Calculated properties

chlorothiazide (C7H6ClN3O4S2) (space group P1), +1.5% biaxial strain in the (001) plane; rVV10; ΔE vs. the undeformed cell 0.385 meV per atom; mean in-plane stress σ∥ (positive = tensile) 0.387 GPa
rock-salt CNb, -0.8% biaxial strain in the (110) plane; MEAM (force field); ΔE vs. the undeformed cell 2.932 meV per atom; mean in-plane stress σ∥ (positive = tensile) -4.995 GPa